Sn1 Te8 Ti4 (I-4m2, No. 119), neutral tellurium-on-titanium antisite (Te$_{\mathrm{Ti}}$), 26-atom cell, μ$_i$ = μ$_i$(pure element)
functional: PET-OMat-S (machine-learned potential)
formation energy: 2.49 eV

Al2 Au8 Mg1 (P-1, No. 2), neutral aluminum-on-gold antisite (Al$_{\mathrm{Au}}$) (13-fold site), 33-atom cell, μ$_i$ = μ$_i$(pure element)
functional: SevenNet-l3i5 (machine-learned potential)
formation energy: -0.45 eV

Pt1 Te2 (Pa-3, No. 205), neutral platinum vacancy (V$_{\mathrm{Pt}}$), supercell of 24 atoms, under platinum-rich conditions
functional: DFT-PBEsol
remark: doubtful
formation energy: 0.60 eV

Ca1 P1 S3, neutral sulfur-on-phosphorus antisite (S$_{\mathrm{P}}$) in a sheet, 40-atom cell, μ$_i$ = μ$_i$(pure element)
functional: DFT (LDA)
remark: doubtful: it includes the strain energy of another functional's geometry
formation energy: 2.60 eV

Zn2Si3O8 (C2/m), neutral Si interstitial, 39-atom cell, from the pure elements
functional: r2SCAN+rVV10
formation energy: 2.17 eV

Al6 As5 Sb1 (Pmm2, No. 25), neutral antimony-on-arsenic antisite (Sb$_{\mathrm{As}}$) (site 2 of 3), 72-atom cell, μ$_i$ = μ$_i$(pure element)
functional: PET-OMat-S (machine-learned potential)
formation energy: 0.84 eV

Nb1 Te4 W1 (P-3m1, No. 164), neutral tellurium vacancy (V$_{\mathrm{Te}}$) (site 4 of 4), 48-atom cell, μ$_i$ = μ$_i$(pure element)
functional: DFT (LDA)
remark: doubtful: it includes the strain energy of another functional's geometry
formation energy: 2.04 eV

Au1 Ca1 Cu1 La1 (F-43m, No. 216), neutral gold vacancy (V$_{\mathrm{Au}}$), 32-atom cell, μ$_i$ = μ$_i$(pure element)
functional: PET-OMAD-S (machine-learned potential)
formation energy: 1.92 eV

Lu2 O2 Se1 (P6$_3$/mmc, No. 194), neutral oxygen self-interstitial (O$_{\mathrm{i}}$), 30-atom cell, μ$_i$ = μ$_i$(pure element)
functional: SOGGA
remark: doubtful: it includes the strain energy of another functional's geometry
formation energy: -0.48 eV

YTa2N4 (Cmcm), neutral C interstitial, 42-atom cell, from the pure elements
functional: DFT (r2SCAN)
formation energy: 2.66 eV

Al1 Ga3 In3 Sb7 (Cm, No. 8), neutral indium self-interstitial (In$_{\mathrm{i}}$), 42-atom cell, μ$_i$ = μ$_i$(pure element)
functional: hybrid DFT (HSE06)
remark: doubtful: it includes the strain energy of another functional's geometry
formation energy: 1.87 eV

Bi2 Ca1 Mn2 (P-3m1, No. 164), neutral manganese-on-bismuth antisite (Mn$_{\mathrm{Bi}}$), 30-atom cell, μ$_i$ = μ$_i$(pure element)
functional: rMS-RPBEl
remark: doubtful: it includes the strain energy of another functional's geometry
formation energy: 3.09 eV